The reaction O-[C4H12NSi]* + MoOF4 → O-MoOF3* + [C4H12NSi]F at a full inhibitor layer of bis(dimethylamino)dimethylsilane (bound by SiMe2(NMe2)2 + H* → SiC4H12N* + C2H7N; 2.1 per nm²), less one molecule per cell, on amorphous SiO₂ surface with an OH density of 4.1 nm⁻² (1.45 nm² cell, gas at 10 Pa) was studied in transition-state theory on HSE06-D3(BJ)//r2SCAN+rVV10 (remark: not checked against measurements; an unconfirmed saddle; one patch of a glass that a learned potential made; the reference layer relaxed to a lower form; the slab has a lower form; with estimated vibrations), where its log10 of the net turnover frequency in s⁻¹ at 250 °C, neglecting competing reactions equals -6.6, its log10 of the net turnover frequency in s⁻¹ at 400 °C, neglecting competing reactions equals -5.2 and its log10 of the net turnover frequency in s⁻¹ at 550 °C, neglecting competing reactions equals -4.3.